Ag3 Ca2 Sc1 in P4/mmm
functional: r2SCAN meta-GGA
unit cell dimension a: 3.564 Å
lattice constant c: 10.92 Å

Nb1 O4 V1 in C2/m
functional: HSE06 hybrid DFT
unit cell dimension a: 12.55 Å
b-axis lattice constant: 3.815 Å
lattice constant c: 6.675 Å
calculated density: 4.532 g/cc
avg. NN distance r_NN: 1.888 Å
interaxial angle β in the conventional cell: 107.7 degrees

InGaN2 in P-4m2, O substituting for N (next to 4 In), 1 in 16
functional: r2SCAN meta-GGA
unit cell dimension a: 3.347 Å
lattice constant c: 9.606 Å
mean dopant-site bond length (CN = 4): 2.188 Å
ΔV/V (per-atom volumes): 0.676 %

Ta2Co2Al in P4/mbm, Ge substituting for Al, 1 in 6
functional: r2SCAN meta-GGA
unit cell dimension a: 6.799 Å
lattice constant c: 3.076 Å
mean dopant-site bond length (CN = 14): 2.901 Å
ΔV/V (per-atom volumes): -0.135 %

BeSe in P-3m1
functional: r²SCAN+D3(BJ)
unit cell dimension a: 3.633 Å
lattice constant c: 6.377 Å

As3 Cs1 Rb1 in Fmmm
functional: HSE06 hybrid DFT
unit cell dimension a: 9.277 Å
b-axis lattice constant: 10.35 Å
lattice constant c: 16.23 Å
calculated density: 3.780 g/cc
avg. NN distance r_NN: 2.920 Å
mean Rb–neighbor distance (10 nearest neighbors): 3.666 Å

C1 Nb2 Si1 in P6₃/mmc, vanadium incorporated on the Nb sublattice, site fraction 1/16
functional: r2SCAN meta-GGA
unit cell dimension a: 3.210 Å
lattice constant c: 12.34 Å
mean dopant-site bond length (CN = 3): 2.105 Å
ΔV/V (per-atom volumes): -1.166 %

Hf2 Ni1 Si2 in C2/m
functional: r2SCAN meta-GGA
unit cell dimension a: 9.665 Å
b-axis lattice constant: 3.854 Å
lattice constant c: 9.388 Å